DFT results

compound	case	method	remark	gain of s electrons in the atom's sphere (relative to the same atom without the defect)
reduced-density amorphous InGaZnO4 (ρ = 5.53 g cm⁻³)	In atom (with a share of the trapped electrons; neighbours O at 2.14, 2.23 and 2.25 Å; nearest metal Zn at 2.67 Å; 2.87 Å from the defect) at an O vacancy holding one H (charge -1; as H on metal; the missing O was bonded to 1 In, 1 Ga and 1 Zn; nearest metals Zn at 1.8 Å, In at 2.4 Å, Ga at 2.8 Å, In at 2.9 Å and Zn at 3.0 Å)	r2SCAN	a learned potential made the glass; metals trap two of the electrons, and in HSE06 such forms are almost never as stable as charge +1; includes a lasting rearrangement of the glass	0.18